{"compound": "rhombohedral PdSrF6", "space_group": "R-3m", "method": "DFT (PBEsol)", "shear modulus (Hill average) [GPa]": 19.26, "Young's modulus (Hill average) [GPa]": 52.13, "elastic constant C11 [GPa]": 68.12, "elastic constant C12 [GPa]": 50.36, "elastic constant C13 [GPa]": 42.46}
{"compound": "tetragonal IrLaSiN", "space_group": "P4/nmm", "method": "MACE-MPA-0 (machine-learned potential)", "shear modulus (Hill average) [GPa]": 63.58, "Young's modulus (Hill average) [GPa]": 164.7, "elastic constant C11 [GPa]": 206.4, "elastic constant C12 [GPa]": 100.0, "elastic constant C13 [GPa]": 92.53, "elastic constant C33 [GPa]": 222.0}
{"compound": "monoclinic GaAl3SiO8", "space_group": "Cm", "method": "DFT (PBEsol)", "shear modulus (Hill average) [GPa]": 99.26, "Young's modulus (Hill average) [GPa]": 253.0, "highest zone-centre vibration of the computed cell [cm⁻¹]": 909.1, "energy of mixing from Al4SiO8 and Ga4SiO8 in the C2/m structure [meV/atom]": 11.90, "Poisson's ratio (Hill average)": 0.275, "longitudinal speed of sound in a polycrystal [km/s]": 8.968}
{"compound": "rhombohedral ordered InP0.8As0.2", "space_group": "R3m", "method": "DFT (PBEsol)", "shear modulus (Hill average) [GPa]": 31.04, "Young's modulus (Hill average) [GPa]": 80.22, "elastic constant C11 [GPa]": 112.5, "elastic constant C12 [GPa]": 43.55, "elastic constant C13 [GPa]": 36.66}